Task: estimate the hybrid DFT (HSE06) result for Cs5AuSn4 in P-4m2.
Answer: calculated least direct gap 0.69 eV

Q: What does HSE06 with spin-orbit coupling give for LiZn2AlS4 in I-42m, No. 121?
A: The valley splitting of the valence edge in HSE06 is 0.000 meV and the excess of the least direct gap over the band gap with spin-orbit coupling in HSE06 is 0.00 eV.

Q: What does hybrid DFT (HSE06) give for CaLu2O4 in Cmcm, No. 63?
A: The calculated band gap is 4.79 eV.

Q: What does DFT (r2SCAN) give for Li2Ca2MgO4 in R-3m, No. 166?
A: The calculated band gap is 4.86 eV.